Calculated properties

DFT (PBEsol) predicts that Li2TaNbO6 [R3] has an energy of mixing ΔE_mix (reference states: LiTaO3 and LiNbO3, both in space group R3c) of 1.792 meV/atom.